First-principles data

Y4Au3Zn [P4/mmm, tetragonal], Sn_Zn, 1 in 4 by r²SCAN+rVV10 -> density of states within about 0.4 eV of the Fermi level 0.599 states/eV per atom
Bi4As3 [R-3m], Sb substituting for Bi (3-fold site), 1 in 16 by BEEF-vdW (remark: doubtful: the cells may differ in a second way, such as a distortion that only some of them made, so their differences needn't come from the stated change) -> density of states within about 0.4 eV of the Fermi level 0.430 states/eV per atom